## Zr3O (No. 167), (11-23) surface
the study of adsorption in HSE06+D4 (starting from r2SCAN's structures) results
energy change on hydrogen adsorption using the HSE06 hybrid functional with Grimme's D4 dispersion: -1.50 eV

## US2O9 (No. 2), (110) surface
the study of adsorption in HSE06+D4 (starting from r2SCAN+rVV10's structures) results
energy change on hydrogen adsorption using the HSE06 hybrid functional with Grimme's D4 dispersion: -0.27 eV

## Nb3S2 (No. 139), (001) surface
the study of adsorption in HSE06+D4 (starting from r2SCAN's structures) results
energy change on hydrogen adsorption using the HSE06 hybrid functional with Grimme's D4 dispersion: 0.37 eV

## WMoB (Fmmm), (100) surface
the study of adsorption in HSE06+D4 (starting from r2SCAN's structures) results
energy change on hydrogen adsorption using the HSE06 hybrid functional with Grimme's D4 dispersion: -1.14 eV
energy change on nitrogen adsorption using the HSE06 hybrid functional with Grimme's D4 dispersion: -2.48 eV
HSE06+D4 adsorption energy difference (H minus N): 1.34 eV

## Sc3Cu2Ga (P-3m1), (11-20) surface
the study of adsorption in HSE06+D4 (starting from r2SCAN+rVV10's structures) results
energy change on hydrogen adsorption using the HSE06 hybrid functional with Grimme's D4 dispersion: -1.11 eV

## Mo3B2 (P4/mbm), (201) surface
the study of adsorption in HSE06+D4 (starting from r2SCAN's structures) results
energy change on hydrogen adsorption using the HSE06 hybrid functional with Grimme's D4 dispersion: -1.01 eV

## TiPt2Cu (No. 139), (112) surface
the study of adsorption in HSE06+D4 (starting from r2SCAN's structures) results
energy change on hydrogen adsorption using the HSE06 hybrid functional with Grimme's D4 dispersion: -0.62 eV
ΔE_ads(CO) at the HSE06-D4 level: -1.55 eV
E_ads(H) − E_ads(CO) (HSE06+D4): 0.94 eV

## Rh2NbGa (I4/mmm), (112) surface
the study of adsorption in HSE06+D4 (starting from r2SCAN's structures) results
energy change on hydrogen adsorption using the HSE06 hybrid functional with Grimme's D4 dispersion: -0.77 eV
energy change on sulfur adsorption using the HSE06 hybrid functional with Grimme's D4 dispersion: -2.32 eV
HSE06+D4 adsorption energy difference (H minus S): 1.55 eV

## Ti5Si3C (No. 193), (11-22) surface
the study of adsorption in HSE06+D4 (starting from r2SCAN's structures) results
energy change on hydrogen adsorption using the HSE06 hybrid functional with Grimme's D4 dispersion: -1.13 eV

## ZrRuSi (No. 189), (11-21) surface
the study of adsorption in HSE06+D4 (starting from r2SCAN's structures) results
energy change on hydrogen adsorption using the HSE06 hybrid functional with Grimme's D4 dispersion: -1.41 eV

## Ti5Ir (No. 65), (010) surface
the study of adsorption in HSE06+D4 (starting from r2SCAN's structures) results
energy change on hydrogen adsorption using the HSE06 hybrid functional with Grimme's D4 dispersion: -1.33 eV

## CaPdCu (No. 62), (101) surface
the study of adsorption in HSE06+D4 (starting from r2SCAN's structures) results
energy change on hydrogen adsorption using the HSE06 hybrid functional with Grimme's D4 dispersion: -0.464 eV
ΔE_ads(CO) at the HSE06-D4 level: -1.25 eV
E_ads(H) − E_ads(CO) (HSE06+D4): 0.79 eV